Simulation summary

At the PBEsol (partly with r2SCAN force constants) + T-matrix and Boltzmann transport level, Na_Ga in ZnInGaO₄ (space group R3m, #160) (ordered cell, q = -2, no phonon-electron scattering, n_def = 1e20 cm⁻³, isotropic average) (remark: the same calculation in r2SCAN missed its lab check on dopants that give free carriers; the defect's scattering is probably a little low; the real, disordered material conducts heat much less well; probably a little high, from the phonon mesh) shows a reduction of the lattice thermal conductivity at 300 K of 15 % and an added thermal resistivity at 300 K of 7.5 m K/kW.
At the transition-state theory on rev-vdW-DF2//r2SCAN+rVV10 level, the reaction Ru(dmpd)2 → C14H21Ru* + H* (by C-H scission; Ru(dmpd)2 = bis(2,4-dimethylpentadienyl)ruthenium) at a full inhibitor layer of acetylacetone (enol) (bound by Hacac → C5H7O2* + ½ H2; 2.5 per nm²), less one molecule per cell, on clean ruthenium (0001) surface (1.57 nm² supercell, gas pressure 10 Pa) (remark: not checked against measurements; with estimated vibrations) shows a Arrhenius activation energy of the reaction from the adsorbed state (250 °C) of 0.51 eV, a log10 of the rate constant of the reaction from the adsorbed state in s⁻¹ (250 °C) of 7.4, a log10 of the reverse rate constant in s⁻¹ (250 °C) of 7.1 and a log10 of the reaction probability per collision (250 °C) of -4.0.
At the r2SCAN level, interfacial Ni in the Rh(111)/SiO₂(0001) coincidence interface (crystalline SiO₂, α-quartz structure, O-terminated) (substituting on the most compressed Rh site, one solute atom per 0.81 nm², matched at 13:4 surface cells, rotated by 13.9°, SiO₂ strained by -1.5% and -1.5%) (remark: not checked against measurements; an idealized interface, with no sites tried inside the SiO2) shows a segregation energy from a substitutional site in bulk Rh (negative if bound) of -0.50 eV.
According to PBE0-D3(BJ)//ωB97X-D3(BJ), the gas-phase conversion of AlH(CH₃)₂ to Al(SiCl₃)(CH₃)₂ via silylation by SiHCl₃ with release of H₂ (remark: not checked against measurements) has an activation enthalpy at 298 K (from separated reactants, singlet path) of 67.6 kJ/mol.
At the transition-state theory on rev-vdW-DF2//r2SCAN+rVV10 level, the reaction [CHO2]* + HfCp(NMe2)3 → NMe2* + [CHO2]Hf(C5H5)(NMe2)2* (HfCp(NMe2)3 = (cyclopentadienyl)tris(dimethylamido)hafnium) at a full inhibitor layer of HCOOH (bound by HCOOH → CHO2* + ½ H2; 6.7 per nm²) on bare Cu(111) (1.48 nm² cell, gas at 10 Pa) (remark: not checked against measurements; a lower path may exist; a surface atom is drawn up, over an unknown barrier; an unconfirmed saddle; the product can fall back, so it assumes a further step that takes 1 s; with estimated vibrations) shows a log10 of the net rate per site in s⁻¹, ignoring competing reactions (150 °C) of -15.0, a log10 of the net rate per site in s⁻¹, ignoring competing reactions (250 °C) of -15.1 and a log10 of the net rate per site in s⁻¹, ignoring competing reactions (350 °C) of -15.1.
According to HSE06, O-site Cl in free-standing BiOCl single layer (remark: the same atoms are lower as another defect; not checked against measurements) has a formation energy when neutral (from Cl2 gas and O2 gas) of 3.30 eV.
At the ωB97M-V//ωB97X-D3(BJ) level, the gas-phase ligand exchange Ni(CH2CHCH2)Cp + SiH2Cl2 → NiCpCl + SiH2ClCH2CHCH2 shows a Eckart tunneling factor at the highest transition state (100 °C, triplet path) of 1, a Eckart tunneling factor at the highest transition state (200 °C, triplet path) of 1, a Eckart tunneling factor at the highest transition state (300 °C, triplet path) of 1 and a Eckart tunneling factor at the highest transition state (400 °C, triplet path) of 1.
At the r2SCAN level, an O atom (bonded to 2 In, 1 Ga and 1 Zn; 3.52 Å from the defect) at interstitial H (charge +1; as a hydroxyl; nearest metals Zn at 2.4 Å, In at 2.7 Å, Ga at 2.8 Å, In at 2.8 Å and Zn at 3.0 Å) in a-In–Ga–Zn–O with cation ratio In:Ga:Zn = 5:1:3 (remark: such values missed their lab check; a learned potential made the glass) shows a quadrupole coupling C_Q of ¹⁷O of 3.57 MHz and a field-gradient asymmetry η of 0.79.
According to PBE0-D3(BJ)//ωB97X-D3(BJ), gaseous Mo(CO)3 (name: tricarbonylmolybdenum) has a vertical ionization energy of 8.30 eV and an adiabatic ionization energy of 8.08 eV.
According to transition-state theory on rev-vdW-DF2//r2SCAN+rVV10, the reaction [C4H10O3P]* + Ru(chd)(CO)3 → [C4H10O3P]Ru(chd)(CO)2* + CO (Ru(chd)(CO)3 = tricarbonyl(1,3-cyclohexadiene)ruthenium) at a full inhibitor layer of butylphosphonic acid (bound by BuPO3H2 + OH* → PC4H10O3* + H2O; 3.4 per nm²), less one molecule per cell, on a-SiO₂ slab with 4.1 surface OH per nm² (1.45 nm² supercell, gas pressure 10 Pa) (remark: not checked against measurements; one patch of a glass that a learned potential made; the slab has a lower form; with estimated vibrations) has a Arrhenius activation energy of desorption of the gaseous product (250 °C) of 0.16 eV and a log10 of the rate constant of desorption of the gaseous product in s⁻¹ (250 °C) of 11.9.
At the r2SCAN level, interstitial Al at the 90° Shockley partial in Si (space group Fd-3m) (Burgers vector 1/6⟨112⟩, line along ⟨110⟩, glide plane (111), core structure: glide set, with the double-period reconstruction, one defect per 15.4 Å of line) (remark: this method missed its lab check) shows a binding energy to the dislocation (positive if they attract, charge +1) of 1.08 eV.
At the optB88-vdW//r2SCAN+rVV10 level, the reaction O-H* + Hf(NMe2)4 → O-Hf(NMe2)3* + HNMe2 (with further changes of bonds; Hf(NMe2)4 = tetrakis(dimethylamido)hafnium) on NH₂/OH/NH-terminated amorphous Si₂N₂O (1.7, 3.4 and 3.4 groups/nm², respectively) (A = 1.18 nm² per cell) (remark: not checked against measurements; its edge-sharing tetrahedra may be unusually reactive; one patch of a glass that a learned potential made; the slab has a lower form) shows a reaction energy (from the separated reactants to the separated products, with the surface annealed) of -1.85 eV.